Simulation summary

optB88-vdW run on Zr2NiPd [Pmc21] (remark: doubtful: it includes the strain energy of another functional's geometry) finished: enthalpy of formation = -0.57 eV/atom
HSE06 run on monoclinic Ag2 Al2 S1 Te3 [Pc, No. 7], P1 atomic arrangement with 42% mixed pairs finished: enthalpy of formation = -0.57 eV/atom
HSE06 run on double perovskite Ba2YSbO6 [Fm-3m] finished: enthalpy of formation = -2.82 eV/atom
LDA run on tetragonal In2 Pt1 [I4/mcm, No. 140] (remark: doubtful: it includes the strain energy of another functional's geometry) finished: enthalpy of formation = -0.41 eV/atom
MACE-MPA-0 (machine-learned potential) run on tetragonal La2 Pt3 Sb4 Zn1 [P-4m2, No. 115] finished: enthalpy of formation = -0.80 eV/atom
r2SCAN run on rhombohedral Dy1 K1 Te2 [R-3m, No. 166] finished: enthalpy of formation = -1.61 eV/atom
PET-OMAD-S (machine-learned potential) run on monoclinic N2 Pb1 Si1 V4 [P2/m, No. 10] finished: enthalpy of formation = -0.68 eV/atom
PET-OMat-S (machine-learned potential) run on Mg6S5Te [R3] finished: enthalpy of formation = -1.31 eV/atom
r2SCAN run on tetragonal Ni3 Se4 V1 [P-42m, No. 111] finished: enthalpy of formation = -0.41 eV/atom
MACE-MPA-0 (machine-learned potential) run on monoclinic Ni1 Pt2 Rh3 [C2/m, No. 12] finished: enthalpy of formation = -0.01 eV/atom
r2SCAN run on tetragonal Co1 Ge1 V1 [I4mm, No. 107] finished: enthalpy of formation = -0.05 eV/atom
r2SCAN run on Pb2Sn6Se7S [Cm] finished: enthalpy of formation = -0.49 eV/atom
HSE06 run on tetragonal Lu1 N1 Sc2 Zn1 [P4/mmm, No. 123] finished: enthalpy of formation = -1.01 eV/atom
OFR2 run on tetragonal Fe6 Ir1 Nb1 [P4/mmm, No. 123] (remark: doubtful: it includes the strain energy of another functional's geometry) finished: enthalpy of formation = -0.04 eV/atom
SCAN+rVV10 run on tetragonal Ca2 Hf1 Se4 [I4/mmm, No. 139] (remark: doubtful: it includes the strain energy of another functional's geometry) finished: enthalpy of formation = -1.63 eV/atom
r2SCAN run on trigonal Cd2 Pt1 Y3 [P-3m1, No. 164] finished: enthalpy of formation = -0.69 eV/atom
r2SCAN+rVV10 run on NbMo2Ni [R-3m] finished: enthalpy of formation = 0.34 eV/atom
HSE06 run on cubic Au3 Cr1 [Pm-3m, No. 221] (remark: doubtful: it includes the strain energy of another functional's geometry) finished: enthalpy of formation = -0.11 eV/atom
r2SCAN run on orthorhombic Be1 Cu2 Pb1 Se4 [Aem2, No. 39] finished: enthalpy of formation = -0.41 eV/atom
MACE-MPA-0 (machine-learned potential) run on orthorhombic Al1 Cu2 Ga4 In1 La2 [Pmm2, No. 25] finished: enthalpy of formation = -0.52 eV/atom
PET-OMAD-S+D3(BJ) (machine-learned potential) run on rhombohedral S3 Se1 W2 [R3m, No. 160], R3m atomic arrangement with 5% mixed pairs finished: enthalpy of formation = -0.91 eV/atom
WC run on tetragonal Ba2 F2 Hg1 Se2 [P-4m2, No. 115] finished: enthalpy of formation = -2.32 eV/atom
OFR2 run on trigonal Mo1 Re2 Se4 Te2 [P3m1, No. 156] (remark: doubtful: it includes the strain energy of another functional's geometry) finished: enthalpy of formation = -0.18 eV/atom
WC run on tetragonal C4 W1 Zr4 [I4/m, No. 87] (remark: doubtful: it includes the strain energy of another functional's geometry) finished: enthalpy of formation = -0.75 eV/atom
PET-OMat-S (machine-learned potential) run on rhombohedral Au1 Ca2 P1 [R3m, No. 160] finished: enthalpy of formation = -0.91 eV/atom
r2SCAN run on CdHg2ZnS4 [Ama2] finished: enthalpy of formation = -0.52 eV/atom
LDA run on tetragonal Co1 Cu4 Ni3 [P-4m2, No. 115] finished: enthalpy of formation = 0.07 eV/atom
PET-OMat-S (machine-learned potential) run on Nb9Ir [C2/m] finished: enthalpy of formation = -0.17 eV/atom
r2SCAN+rVV10 run on Ti2MoS2Se4 [P3m1] finished: enthalpy of formation = -1.07 eV/atom
r2SCAN run on tetragonal Cd2 Pb2 Se1 Te3 [I4/mmm, No. 139] finished: enthalpy of formation = -0.45 eV/atom
RPA@r2SCAN run on NaBeP [P63/mmc] finished: enthalpy of formation = -0.62 eV/atom
PBEsol run on triclinic Cs1 O5 P2 Rb1 [P1, No. 1] finished: enthalpy of formation = -2.12 eV/atom